Simulation summary

Task: estimate the r2SCAN shifted to the HSE06 gap result for CaBi6O4(PO4)4 (space group P-1).
Answer: onset of direct absorption at 1 per μm 5.01 eV, calculated onset above band gap 0.07 eV, onset of direct absorption at 10 per μm 5.24 eV, direct absorption at 589 nm 0.00 per μm and efficiency of an ideal solar cell 0.5 μm thick by direct absorption 0.0 %

Task: estimate the r2SCAN+U shifted to the HSE06 gap result for CoHfF6 (space group R-3).
Answer: onset of direct absorption at 1 per μm 6.40 eV, calculated onset above band gap 1.19 eV, onset of direct absorption at 10 per μm 7.16 eV, direct absorption at 589 nm 0.00 per μm and efficiency of an ideal solar cell 0.5 μm thick by direct absorption 0.0 %

Task: estimate the r2SCAN+U shifted to the HSE06 gap result for CaMg14CoO16 (space group Pmmm).
Answer: onset of direct absorption at 1 per μm 5.87 eV, calculated onset above band gap 1.23 eV, onset of direct absorption at 10 per μm 5.97 eV, direct absorption at 589 nm 0.00 per μm and efficiency of an ideal solar cell 0.5 μm thick by direct absorption 0.0 %

Task: estimate the r2SCAN shifted to the HSE06 gap result for Na5Al(PO4)2F2 (space group P-3).
Answer: onset of direct absorption at 1 per μm 7.88 eV, calculated onset above band gap 1.20 eV, onset of direct absorption at 10 per μm 8.51 eV, direct absorption at 589 nm 0.00 per μm and efficiency of an ideal solar cell 0.5 μm thick by direct absorption 0.0 %

Q: What does r2SCAN shifted to the HSE06 gap give for Y2CuAuO4 (space group P-6m2)?
A: The onset of direct absorption at 1 per μm is 3.78 eV, the calculated onset above band gap is 0.09 eV, the onset of direct absorption at 10 per μm is 4.02 eV, the direct absorption at 589 nm is 0.00 per μm and the efficiency of an ideal solar cell 0.5 μm thick by direct absorption is 0.3 %.

Task: estimate the r2SCAN+rVV10 shifted to the HSE06 gap result for C5H10N2O (space group Cc).
Answer: onset of direct absorption at 1 per μm 5.81 eV, calculated onset above band gap 0.28 eV, onset of direct absorption at 10 per μm 5.81 eV, direct absorption at 589 nm 0.00 per μm and efficiency of an ideal solar cell 0.5 μm thick by direct absorption 0.0 %

Task: estimate the r2SCAN shifted to the HSE06 gap result for AgTa(AsO4)2 (space group P-3m1).
Answer: onset of direct absorption at 1 per μm 4.90 eV, calculated onset above band gap 0.33 eV, onset of direct absorption at 10 per μm 5.48 eV, direct absorption at 589 nm 0.00 per μm and efficiency of an ideal solar cell 0.5 μm thick by direct absorption 0.0 %

Task: estimate the r2SCAN shifted to the HSE06 gap result for CsRb2AsF6 (space group P21/c).
Answer: onset of direct absorption at 1 per μm 5.88 eV, calculated onset above band gap 0.02 eV, onset of direct absorption at 10 per μm 5.93 eV, direct absorption at 589 nm 0.00 per μm and efficiency of an ideal solar cell 0.5 μm thick by direct absorption 0.0 %